Within MGGAC, cubic Bi₂HgSn (space group Fm-3m, No. 225) (remark: doubtful) is found to have a density of states within about 0.2 eV of the Fermi level of 0.644 states/eV per atom and a mean Fermi velocity of 8.506 10⁵ m/s.